We ran r2SCAN+rVV10//rev-vdW-DF2 on the reaction CH2CHCCH* + O* → CHCHCCH* + OH* on Ru(10-15) (remark: not checked against measurements) and found that its reaction energy with each species adsorbed separately is 0.13 eV.